{"formula": "H at the Σ = 9 (114)[1-10] symmetric tilt grain boundary in fcc Ir", "case": "interstitial site, solute coverage 0.8 atoms/nm²", "xc": "LAK + Landauer transport", "remark": "the same calculation in r2SCAN missed its lab check on pure metals' clean boundaries; a lower structure may exist; may not be converged", "excess specific resistance relative to the clean boundary [fΩ m²]": -0.019, "RA product [fΩ m²]": 0.551, "average reflection probability R [%]": 52.6, "areal Landauer conductance [×10¹⁵ S/m²]": 0.9544}
{"formula": "Ti at the Σ17 (410)[001] symmetric tilt grain boundary in fcc Cu", "case": "substituting for Cu, 3.79 solute atoms per nm²", "xc": "PBEsol + Landauer transport", "remark": "the same calculation in r2SCAN missed its lab check on pure metals' clean boundaries; may not be converged", "excess specific resistance relative to the clean boundary [fΩ m²]": 0.293, "RA product [fΩ m²]": 0.421, "average reflection probability R [%]": 32.4, "areal Landauer conductance [×10¹⁵ S/m²]": 0.7701}
{"formula": "Sn-decorated Σ5 (210)[001] symmetric tilt grain boundary in bcc W", "case": "substitutional at W site, 1.11 solute atoms/nm²", "xc": "r2SCAN + Landauer transport", "remark": "this method missed its lab check on pure metals' clean boundaries; may not be converged", "excess specific resistance relative to the clean boundary [fΩ m²]": 0.060, "RA product [fΩ m²]": 1.47, "average reflection probability R [%]": 55.7, "areal Landauer conductance [×10¹⁵ S/m²]": 0.3782}
{"formula": "Ag-decorated Σ5 (310)[001] symmetric tilt grain boundary in bcc Mo", "case": "substitutional at Mo site, 3.19 solute atoms/nm²", "xc": "LAK + Landauer transport", "remark": "the same calculation in r2SCAN missed its lab check on pure metals' clean boundaries; may not be converged", "excess specific resistance relative to the clean boundary [fΩ m²]": 0.478, "RA product [fΩ m²]": 1.18, "average reflection probability R [%]": 58.3, "areal Landauer conductance [×10¹⁵ S/m²]": 0.4935}
{"formula": "Mg substituting for Al at the Σ3 (111)[1-10] symmetric tilt grain boundary in CsCl-type RuAl", "case": "1.62 solute atoms per nm²", "xc": "LAK + Landauer transport", "remark": "the same calculation in r2SCAN missed its lab check on pure metals' clean boundaries; may not be converged", "excess specific resistance relative to the clean boundary [fΩ m²]": -0.12, "RA product [fΩ m²]": 1.41, "average reflection probability R [%]": 66.1, "areal Landauer conductance [×10¹⁵ S/m²]": 0.4700}
{"formula": "Mg at the Σ5 (310)[001] symmetric tilt grain boundary of Rh (fcc)", "case": "substitutional at Rh site, 1.09 solute atoms/nm²", "xc": "r2SCAN + Landauer transport", "remark": "this method missed its lab check on pure metals' clean boundaries; may not be converged", "excess specific resistance relative to the clean boundary [fΩ m²]": -0.018, "RA product [fΩ m²]": 0.507, "average reflection probability R [%]": 54.5, "areal Landauer conductance [×10¹⁵ S/m²]": 1.075}